Calculated properties

orthorhombic ReWNb (space group Cmmm), 1/1 superlattice | r2SCAN meta-GGA | formation energy -0.10 eV/atom
cubic InTlCs2Cl6 (space group Fm-3m), 1/1 superlattice | PET-OMAD-S (machine-learned potential) | formation energy -1.53 eV/atom